Simulation summary

rhombohedral SnPbSSe (space group No. 166), -1% biaxial strain parallel to (0001) / DFT (PBEsol) / total energy per atom referenced to zero strain: 1.298 meV/atom / average in-plane normal stress (+ tensile, − compressive): -0.806 GPa
MgZr2Rh (space group P4mm), at 4.5 GPa / HISS / calculated band gap: 0.00 eV
monoclinic Ga$_2$Ag$_2$S$_3$Te (space group No. 5), -1.5% biaxial strain parallel to (010) / hybrid DFT (HSE06) / calculated band gap: 1.91 eV
rhombohedral Sn$_4$GeTe$_5$ (space group No. 166) / DFT (PBEsol) / modulus of rigidity (Hill average): 33.31 GPa / E$_{VRH}$: 81.42 GPa / single-crystal elastic constant C11: 90.73 GPa / single-crystal elastic constant C12: 19.19 GPa / single-crystal elastic constant C13: 36.17 GPa / single-crystal elastic constant C33: 75.01 GPa
orthorhombic SnAu (space group No. 63) / DFT (PBEsol) / density of states within about 0.2 eV of the Fermi energy: 0.456 states/eV per atom / mean Fermi velocity ⟨v$_F$⟩: 10.06 10⁵ m/s / ħω_p (directional average): 8.471 eV / orientation-averaged ρλ product: 7.992 10⁻¹⁶ Ω m² / energy difference ΔE with respect to the P63/mmc phase: 28.35 meV/atom
MgHg3S2Te2 (space group Pm), +1.6% biaxial strain in the (001) plane / SG4 / lowest q = 0 optical phonon frequency ν$_{opt}$ (minus sign if imaginary): 16.10 cm⁻¹
rhombohedral GeSi$_8$C (space group No. 160), at p = 4 GPa / DFT (r2SCAN) / density of states within about 0.2 eV of the Fermi energy: 0.045 states/eV per atom
monoclinic Zn$_3$BeSe$_4$ (space group No. 6), +2.4% biaxial strain parallel to (010) / DFT (r2SCAN) / static ε$_r$: 9.3
ZrTaAlC (space group P63mc), on the lattice of TiTaAlC / r2SCAN+SOC / density of states within about 0.2 eV of the Fermi energy: 0.285 states/eV per atom
rhombohedral Ga$_2$SeS (space group No. 160), ε_[1$\bar{1}$00] = +1%, uniaxial / rVV10 / total energy per atom referenced to zero strain: 0.627 meV/atom / axial stress under uniaxial loading (tensile positive): 0.834 GPa
monoclinic Ga$_2$InAlN$_2$As$_2$ (space group No. 6), (001) in-plane biaxial strain of +4.5%, no out-of-plane cell relaxation / PET-OMat-S (machine-learned potential) / total energy per atom referenced to zero strain: 44.96 meV/atom / average in-plane normal stress (+ tensile, − compressive): 8.143 GPa
orthorhombic Al$_2$NiRh (space group No. 65) / hybrid DFT (HSE06) (remark: doubtful: it relaxed to a cell whose proportions differ from the given one's by over 8%) / calculated band gap: 0.00 eV